Q: What does HSE06 give for Se on As's site next to interstitial H in zinc-blende GaAs (F-43m) (charge +1, spin 1/2, about C3v symmetry, nucleus: As with 4 Ga at 2.42 to 2.46 Å, 3.63 Å from the atom with the most spin, mean of 3 alike) (remark: this charge is never the stable one; the isotropic part lacks core polarization; in a test radical the isotropic part was over 25% off the all-electron value)?
A: The isotropic hyperfine coupling to arsenic-75 is 17.1 MHz and the ⁷⁵As anisotropic hyperfine constant b (A∥ = a + 2b) is 1.80 MHz.